Q: What does ωB97X-D3(BJ) give for the transition state of the gas-phase ligand exchange Ru(CH3)Cp(CO)2 + Zn(C2H5)2 → Ru(C2H5)Cp(CO)2 + Zn(C2H5)(CH3) (singlet pathway)?
A: The Zn-C distance (forming bond) is 2.04 Å and the Zn-C Mayer bond order (forming bond) is 0.79.

Task: estimate the DFT-HSE06 result for a phosphorus–calcium defect pair (P<sub>N</sub>–Ca<sub>Ga</sub>) in wurtzite GaN (No. 186) (spin state with total moment 1 μB for defect charge +2 and 0 μB for defect charge +1, metastable form of the defect at charge +1) (remark: it has rearranged away from the named sites; one charge is never the lowest (negative U); such barriers missed their lab check, and real ones can be far lower).
Answer: classical capture barrier from the configuration-coordinate curves (electron capture at charge +2) 1.06 eV, Marcus capture barrier (electron capture at charge +2) 1.04 eV and Marcus capture barrier (hole capture at charge +1) 0.00 eV

Task: estimate the DFT-HSE06 result for a vanadium-on-aluminum substitution in wurtzite AlN (charge +1, spin 1/2, about Cs symmetry, nucleus: V with 4 N at 1.87 to 1.91 Å, part of the defect and with the most spin) (remark: transition-metal guests' couplings missed their lab check; sensitive to the k-mesh; the orbital term is left out, and may be large).
Answer: principal ⁵¹V hyperfine value (smallest in size) 16.8 MHz, principal ⁵¹V hyperfine value (middle in size) 17.5 MHz, principal ⁵¹V hyperfine value (largest in size) -289 MHz and core-polarization part of the isotropic ⁵¹V hyperfine coupling -239 MHz

Task: estimate the PBEsol at r²SCAN's lattice result for N on Te's site in ZnTe (F-43m) (charge -1, Td symmetry, local vibrational mode: the 2nd highest of 2, mostly of atoms other than the defect's N).
Answer: harmonic wavenumber (64-site cell, one k-point) 225 cm-1

Task: estimate the rev-vdW-DF2 result for the band of the antisymmetric C-H stretch of CH3 bonded to O (6 modes per cell) at the reacting site before the step O-Hf(OMe)3* + H2O → O-Hf(OH)(OMe)2* + MeOH (earlier: Hf(OMe)4 monomer binds at O-H and loses OMe as MeOH) on hydroxylated (101) face of α-cristobalite SiO<sub>2</sub> with 4.9 OH nm⁻² present as single silanols (cell area 1.6 nm²) (remark: not checked against measurements).
Answer: infrared intensity (per cell, field normal to the surface) 39 km/mol

Task: estimate the G0W0@ωB97X-D3(BJ)//ωB97X-D3(BJ) result for gaseous SnMe(OH)2 (name: dihydroxo(methyl)tin) (remark: not checked against measurements).
Answer: binding energy of occupied level 13 (counted from the highest, with levels of like energy grouped) 22.6 eV, binding energy of occupied level 14 (counted from the highest, with levels of like energy grouped) 29.7 eV and binding energy of occupied level 15 (counted from the highest, with levels of like energy grouped) 30.1 eV

Q: What does HSE06+rVV10 on r²SCAN+rVV10 geometries give for single Nb atom on freestanding 1H-WSe<sub>2</sub> monolayer with two adjacent Se column vacancies (four Se atoms missing) (remark: the same calculation in r2SCAN+rVV10 missed its lab check)?
A: The binding energy (at its deepest site, against the free atom, positive if bound) is 6.41 eV, the energy relative to the free atom (at the transition state for passing through) is -5.07 eV, the energy relative to an adatom on the pristine sheet (at its deepest site) is -4.65 eV and the energy relative to an adatom on the pristine sheet (at the transition state for passing through) is -3.30 eV.

Task: estimate the PBEsol ΔSCF on r²SCAN+rVV10 geometries result for a C atom (in C5CrO5; bonded to O and Cr; C-O 1.15 Å, C-Cr 1.84 Å) of the adsorbed product of the step Cr(CO)6 → Cr(CO)5* + CO on HfO<sub>2</sub>(-111) (monoclinic, hydroxylated, 2.3 terminal OH nm⁻² + 2.3 bridging OH nm⁻²) (surface concentration Γ = 0.76 nm⁻²) (remark: not checked against measurements; the product may have lower forms; less sure, as electrons probably drifted into a level that the hole pulls down).
Answer: core-level C 1s binding-energy shift (relative to C bonded to O and Cr in gaseous Cr(CO)6) -1.79 eV

Task: estimate the DFT-r2SCAN result for a vanadium-on-tellurium substitution in alpha-TeO<sub>2</sub>.
Answer: local moment on the V atom (charge -3, in its PAW sphere) 1.81 μB

Task: estimate the PBEsol on r²SCAN geometries result for vacancy-mediated tantalum diffusion in IrSi (No. 62) (Ir sublattice, paired with V_Ir, lattice parameters b < a < c, rich limits at the elemental references or the onset of spontaneous vacancy formation, other compounds not considered) (remark: the same calculation in r2SCAN missed its lab check; an upper bound; diffusion in real samples may be far faster).
Answer: activation energy of diffusion with equilibrium vacancies (Ir-rich) 4.93 eV and activation energy of diffusion with equilibrium vacancies (Si-rich) 3.47 eV

Task: estimate the transition-state theory with Eckart tunneling on PBE0-D3(BJ)//ωB97X-D3(BJ) result for the gas-phase reaction WO<sub>2</sub>Cl<sub>2</sub> + CH<sub>3</sub>CH<sub>2</sub>OH → WO<sub>2</sub>(CH<sub>3</sub>CH<sub>2</sub>O)Cl + HCl (remark: the same calculation in ωB97M-V missed its lab check on rates).
Answer: log10 of the rate constant in cm³ molecule⁻¹ s⁻¹ (100 °C, high-pressure limit) -16.6, log10 of the rate constant in cm³ molecule⁻¹ s⁻¹ (200 °C, high-pressure limit) -16.3, log10 of the rate constant in cm³ molecule⁻¹ s⁻¹ (300 °C, high-pressure limit) -16.1 and log10 of the rate constant in cm³ molecule⁻¹ s⁻¹ (400 °C, high-pressure limit) -15.9

Q: What does r²SCAN+rVV10 give for a shorted capacitor of monoclinic (P21/c) HfO2 (001) between Ir(110) electrodes (8 cation planes thick, clamped to the polar phase's lattice, twofold axis a along the polar phase's long axis, fcc Ir strained to fit the film, abrupt single-domain model) (remark: not checked against measurements)?
A: The energy relative to the same capacitor with a polar film is -32 meV per formula unit and the part of the energy relative to the polar capacitor that comes from the two interfaces and the field is 0.07 J/m².